First-principles data

| Formula | Space group | Case | Method | Result | experimental value |
|---|---|---|---|---|---|
| Si$_{4}$CSn$_{3}$ | Pmm2 | - | SCAN | density of states N(E) averaged over approximately E$_{F}$ ± 0.4 eV 0.109 states/eV per atom | - |
| zinc-blende GaSb | F-43m | (110) surface, 8.6 Å film | hybrid DFT (HSE06) | EA 3.74 eV | electron affinity = 4.06 eV (single crystal, (110) face, photoelectric threshold minus gap) |
| ordered W$_{0.5}$Mo$_{0.5}$S$_{2}$ | - | isolated sheet | PBE0 | calculated largest energy gap near the Fermi level 2.950 eV; calculated E$_{gap}$ (HOMO-LUMO) 2.950 eV | - |
| Ba$_{3}$ZnP$_{2}$S(110) slab | P4/mmm | film thickness 9.9 Å | DFT-PBE | ionisation energy 3.34 eV | - |